Task: estimate the AM05 result for Ca substituting for Mg in Mg<sub>3</sub>Ir<sub>2</sub>CuIn<sub>3</sub> [P-62m] (1 in 9).
Answer: electronic density of states near the Fermi level (within about 0.4 eV) 0.421 states/eV per atom

Q: What does rev-vdW-DF2 give for O substituting for N in ZrNbCN [P3m1] (25% O)?
A: The electronic density of states near the Fermi level (within about 0.4 eV) is 0.309 states/eV per atom.

Q: What does PBEsol give for Sn<sub>5</sub>Se<sub>5</sub>S [C2/m]?
A: The electronic density of states near the Fermi level (within about 0.4 eV) is 0.409 states/eV per atom.

Task: estimate the SOGGA result for Ta substituting for Co in beta-cobalt aluminide (1 in 16).
Answer: electronic density of states near the Fermi level (within about 0.4 eV) 0.588 states/eV per atom, DOS spin polarization near E<sub>F</sub> 14.12 %, total spin magnetic moment of the cell 3.793 μ_B and maximum site-projected spin moment 0.477 μ_B

Task: estimate the HSEsol result for a neutral Co vacancy defect in ZrCoC [P-62m] (27-atom cell).
Answer: electronic density of states near the Fermi level (within about 0.4 eV) 0.172 states/eV per atom, DOS spin polarization near E<sub>F</sub> 20.24 %, total spin magnetic moment of the cell 10.01 μ_B and maximum site-projected spin moment 1.586 μ_B

Task: estimate the r2SCAN result for Sn substituting for In (6-fold site) in In<sub>3</sub>S<sub>4</sub> [I4<sub>1</sub>/amd] (1 in 12).
Answer: electronic density of states near the Fermi level (within about 0.4 eV) 0.254 states/eV per atom

Q: What does N12 give for Y substituting for Hf in 1T-hafnium ditelluride [P-3m1] (1 in 9) (remark: doubtful)?
A: The electronic density of states near the Fermi level (within about 0.4 eV) is 0.250 states/eV per atom.

Task: estimate the WC result for Sn substituting for Ge (site 1 of 2) in Ba<sub>4</sub>Ge<sub>2</sub>O [P2<sub>1</sub>/m] (1 in 8).
Answer: electronic density of states near the Fermi level (within about 0.4 eV) 0.341 states/eV per atom

Q: What does r2SCAN give for Sb substituting for Ge in SrMg2Zn2Ge2 [R-3m] (1 in 8)?
A: The electronic density of states near the Fermi level (within about 0.4 eV) is 0.250 states/eV per atom.

Q: What does HSE06 give for a neutral In-on-Ir antisite defect in IrInO<sub>4</sub> [P2<sub>1</sub>/c] (24-atom cell)?
A: The electronic density of states near the Fermi level (within about 0.4 eV) is 0.227 states/eV per atom.

Q: What does HSE06 give for Ba<sub>3</sub>Zn<sub>2</sub>Ge<sub>2</sub> [Immm]?
A: The electronic density of states near the Fermi level (within about 0.4 eV) is 0.395 states/eV per atom.

Task: estimate the PBEsol result for TiMo<sub>3</sub>Ga<sub>2</sub>C<sub>2</sub> [P3m1].
Answer: electronic density of states near the Fermi level (within about 0.4 eV) 0.491 states/eV per atom

Task: estimate the HSE06 result for P substituting for As (5-fold site) in Ca2Ni3As4 [P4mm] (1 in 16).
Answer: electronic density of states near the Fermi level (within about 0.4 eV) 0.373 states/eV per atom

Task: estimate the HSE06 result for Al<sub>5</sub>GaP<sub>2</sub>As<sub>4</sub> [C2].
Answer: electronic density of states near the Fermi level (within about 0.4 eV) 0.309 states/eV per atom and E<sub>mix</sub> (ref. Al<sub>3</sub>PAs<sub>2</sub> and Ga<sub>3</sub>PAs<sub>2</sub>, both Immm) 6.864 meV atom⁻¹

Task: estimate the LDA result for Br substituting for Se (4-fold site) in Ti<sub>3</sub>Se<sub>4</sub> [P6<sub>3</sub>/m] (1 in 16).
Answer: electronic density of states near the Fermi level (within about 0.4 eV) 0.640 states/eV per atom

Q: What does OFR2 give for the neutral Cu self-interstitial in AuCu<sub>6</sub>Sn<sub>5</sub> [P-6m2] (36-atom cell)?
A: The electronic density of states near the Fermi level (within about 0.4 eV) is 0.361 states/eV per atom.